DFT results

Q: What does the study of adsorption in HSE06+D4 (starting from r2SCAN's structures) give for a C15 HfMo2(3 1 1) slab?
A: The energy of adsorption of hydrogen from D4-corrected HSE06 is -1.23 eV.